monoclinic HfO$_2$, N in an interstitial position paired with N in an interstitial position by HSE06 (remark: the host may rearrange around N_i–N_i(-4); N_i–N_i(-4) may not be converged) → M$_{tot}$ (q = -4) 0 μB